DFT results

compound & symmetry & system & functional & result \\
\hline
CaFe2O4-type Ti2NaO4 & - & (2 0 1) facet & DFT (r2SCAN) & surface energy γ 1.08 J/m^2 \\
chalcopyrite CuAlS2 & I-42d & (211) surface & r2SCAN+rVV10 & surface energy γ 0.97 J/m^2 \\
Pt2Ta & Cmcm, orthorhombic & - & DFT (r2SCAN) & bulk modulus B 265 GPa \\
FeSm2Ge4 & Amm2, orthorhombic & - & DFT (r2SCAN) & bulk modulus B 82 GPa \\